- tetragonal Sr2Pt3AgAl4 [P-4m2, No. 115], neutral vacancy on the Sr sublattice, 30-atom supercell: HSE12s electronic DOS in a window of about ±0.4 eV centered on the Fermi energy 0.416 states/eV per atom
- Sr2TlSbO6 [R-3], Pb substituting for Tl, 1 in 4: PBEsol substitutional energy -0.42 eV